| crystal | symmetry | method | result | experiment |
|---|---|---|---|---|
| Zn2NCl | P-3m1 | r2SCAN+D4 | volumetric mass density 4.71 g/cm^3; energy relative to competing phases 142 meV per atom | - |
| Nd6Cu16Al7 | Fm-3m | r2SCAN meta-GGA | volumetric mass density 7.05 g/cm^3; energy relative to competing phases 38 meV per atom; total DOS at the Fermi energy 0.56 per eV per atom | - |
| K3Na2In4I9 | Immm | r2SCAN+rVV10 | volumetric mass density 4.30 g/cm^3; energy relative to competing phases 17 meV per atom; cohesive energy of the solid 2.70 eV atom⁻¹ | - |
| Zn30OTe24S5 | P1 | HSEsol | volumetric mass density 5.62 g/cm^3; energy relative to competing phases 53 meV per atom | - |
| Cu2CdSiS4 | Pnma | r2SCAN+rVV10 | volumetric mass density 4.30 g/cm^3; energy relative to competing phases 31 meV per atom; cohesive energy of the solid 3.95 eV atom⁻¹ | Cu2CdSiS4 (wurtz-stannite, Pmn21): density = 4.258 g/cm³ (300 K, X-ray) |
| Pb13Bi10Te15 | Cm | r2SCAN+rVV10 | volumetric mass density 8.50 g/cm^3; energy relative to competing phases 23 meV per atom; cohesive energy of the solid 3.06 eV atom⁻¹; total DOS at the Fermi energy 0.07 per eV per atom | - |
| Cs2Ag2SnTe2S2 | C2/c | r2SCAN+rVV10 | volumetric mass density 5.24 g/cm^3; energy relative to competing phases 42 meV per atom; cohesive energy of the solid 3.21 eV atom⁻¹ | - |
| Pt2Hf5N4 | R-3m | r2SCAN meta-GGA | volumetric mass density 15.03 g/cm^3; energy relative to competing phases 156 meV per atom; cohesive energy of the solid 7.23 eV atom⁻¹; total DOS at the Fermi energy 0.26 per eV per atom | - |
| Ta3Se2 | I4/mmm | r2SCAN meta-GGA | volumetric mass density 11.57 g/cm^3; cohesive energy of the solid 6.36 eV atom⁻¹; total DOS at the Fermi energy 0.345 per eV per atom | - |
| In7Te10 | R32 | r2SCAN+rVV10 | volumetric mass density 5.59 g/cm^3; energy relative to competing phases -2 meV per atom; cohesive energy of the solid 2.99 eV atom⁻¹ | - |
| Mg2ZrV2O6 | Pnma | r2SCAN+U | volumetric mass density 4.73 g/cm^3; energy relative to competing phases 66 meV per atom | - |
| Sc2Ta2AlC2Cl | P63/mmc | r2SCAN meta-GGA | volumetric mass density 7.58 g/cm^3; energy relative to competing phases 65 meV per atom; cohesive energy of the solid 6.49 eV atom⁻¹; total DOS at the Fermi energy 0.23 per eV per atom | - |